Calculations on the reaction MoO2Cl2(g) + 2/9 (CH3)3CNH2(g) → Mo(s) + 8/9 CO2(g) + 1/9 N2(g) + 2 HCl(g) + 2/9 H2O(g) with r²SCAN+rVV10//rev-vdW-DF2 (remark: this method missed its lab check, putting depositions too far uphill) yield a ΔE_elec of reaction of 1.96 eV, a ΔG_rxn (200 °C, each gas at 1 bar) of 0.56 eV, a ΔG_rxn (300 °C, each gas at 1 bar) of 0.31 eV and a ΔG_rxn (400 °C, each gas at 1 bar) of 0.05 eV.

Calculations on Al at an interstitial site in zinc-blende Ge0.5Si0.5 (ordered model, charge +1) with hybrid DFT (HSE06) (remark: from a small supercell, whose images affect the defect strongly) yield a shortest Al–Si distance around Al (×4) of 2.50 Å, a radial force constant k_r between Al and each of its 4 nearest Si neighbours of 4.8 eV/Å², a shortest Al–Ge distance around Al (×6) of 2.83 Å and a radial force constant k_r between Al and each of its 6 nearest Ge neighbours of 2.0 eV/Å².

With hybrid DFT (HSE06), we obtain for C on Si's site next to F on O's site in α-quartz SiO2 (P3221) (in its lowest form at each charge) (remark: depends on the cell's size; not checked against measurements) a ΔE_form at ε_vol = -1.5% (hydrostatic), q = -1, E_F at VBM of -110 meV, a ΔE_form at ε_vol = +1.5% (hydrostatic), q = -1, E_F at VBM of 114 meV, a change in defect formation energy at -2% biaxial strain in the (001) plane for charge state -1, with the Fermi level at the VBM of -257 meV, a change in defect formation energy at -1% strain under uniaxial stress along [100] for charge state -1, most favorable orientation, Fermi level at the VBM of -124 meV and a change in defect formation energy at +1% strain under uniaxial stress along [100] for charge state -1, most favorable orientation, Fermi level at the VBM of -11 meV.

Calculations on F trapped at a vacancy in Ru (P63/mmc) (F next to 3 Ru) with DFT (r2SCAN) (remark: not checked against measurements) yield a binding energy of interstitial fluorine to the vacancy excluding ZPE (positive for attraction) of 4.25 eV and an interstitial F–vacancy binding energy including zero-point energy (positive = attractive) of 4.30 eV.

With ωB97M-V//r²SCAN+rVV10, we obtain for the reaction Si-H* + HfI4 → Si-HfI3* + HI (ligand exchange on a hydrogen-ended surface) on Si(100)-(2×1)-H with singly H-terminated dimer atoms (1.18 nm² cell) (remark: not checked against measurements) an E_a from the adsorbed state of 1.73 eV, an apparent activation energy (TS relative to the separated reactants) of 1.11 eV, a reverse barrier from the adsorbed products of 0.31 eV and an overall reaction barrier, maximum energy rise from any state to a subsequent state, including product desorption of 1.77 eV.

With r²SCAN with half a core hole, we obtain for an O atom (neighbours Zn at 2.05 Å (which has 4 O), In at 2.14 Å (5 O), In at 2.17 Å (6 O), In at 2.27 Å (5 O); 2.54 Å from the defect) at an O vacancy (charge 0; the missing O was bonded to 3 In and 1 Zn; nearest metals In at 1.7 Å, In at 2.1 Å, Zn at 2.4 Å, In at 2.7 Å and Zn at 3.1 Å) in amorphous 4:2:3 indium-gallium-zinc oxide (1 eV broadening, energy scale calibrated to ZnO's measured peak) (remark: not checked against measurements; a learned potential made the glass; it may ionize in a larger cell) an O K-edge absorption cross section at the 1st of 3 peaks of 1.10 Mb, a cross section at the 2nd of 3 maxima in the O K-edge NEXAFS of 0.74 Mb and an O K-edge XANES peak cross-section (peak 3 of 3) of 0.74 Mb.

With DFT (r2SCAN), we obtain for a Zn atom (bonded to 4 O; 3.55 Å from the defect) at an O vacancy holding two H (charge 0; as two H on metals; the missing O was bonded to 2 Ga and 1 Zn; nearest metals Zn at 1.7 Å, Ga at 2.0 Å, Ga at 2.7 Å, Zn at 2.8 Å and Zn at 3.5 Å) in low-density amorphous InGaZnO4 (5.24 g/cm³) (remark: such values missed their lab check; a learned potential made the glass; includes a lasting rearrangement of the glass) a ⁶⁷Zn quadrupole coupling C_Q (eQV_zz/h) of -16.3 MHz and an asymmetry η_Q of the quadrupole coupling tensor of 0.66.

With r²SCAN (VASP), we obtain for Bi substituting for P at the (111) coherent twin boundary in gallium phosphide (F-43m, no. 216) (a rotation twin, charge 0) (remark: not checked against measurements; no larger than its uncertainty) a change in the fault energy per 1% of sites (of the P sites, estimated for a dilute random solution) of -0.1 mJ/m².

Calculations on the gas-phase dissociation BBr3(OMe2)⁻ (in loosely held pieces) → BBr2(OMe2) + Br⁻ with ωB97M-V//ωB97X-D3(BJ) (remark: not checked against measurements) yield a 0 K dissociation energy of 2.87 eV.

With transition-state theory on optB88-vdW//r²SCAN+rVV10 (no better than guessing on published processes), we obtain for the initial uptake of MoCl5 after the inhibitor bis(dimethylamino)dimethylsilane (100 Pa; a full layer wherever it stays) on bare Mo(110) versus amorphous Si3N4 with 4.3 NH2 and 4.3 NH per nm² (precursor at 10 Pa) (remark: r2SCAN+rVV10 missed its lab check on sticking probabilities; first steps on ideal surfaces, not a film's selectivity; one patch of a glass that a learned potential made; the slab has a lower form; this approach missed its lab check on selectivity; uptake on Mo(110) is rough; uptake on Si3N4 may be too high) a log10(R_Mo(110)/R_Si3N4) for uptake at 250 °C of 0.0, a log10(R_Mo(110)/R_Si3N4) for uptake at 400 °C of 0.0 and a log10(R_Mo(110)/R_Si3N4) for uptake at 550 °C of 0.4.

With PBE0-D3(BJ)/SMD//B3LYP-D4 with 12 explicit outer waters, we obtain for the aqueous half-reaction [Ge(OH)4] + 2 H⁺ + 2 e⁻ ⇌ [Ge(OH)2(H2O)] + H2O (remark: the method's mean absolute error on like measurements is 0.19 V) a standard reduction potential E° versus the standard hydrogen electrode of -0.29 V.

With harmonic transition-state theory on RPBE//rev-vdW-DF2, we obtain for the reaction SiF2(CH3)2* → SiF(CH3)2* + F* on W(110) (remark: DFT didn't follow the whole path; the reactant is unbound in this method, so this means little) a log10(k_f/s⁻¹) at 200 °C of 6.0, a log10(k_f/s⁻¹) at 300 °C of 7.1 and a log10(k_f/s⁻¹) at 400 °C of 7.8.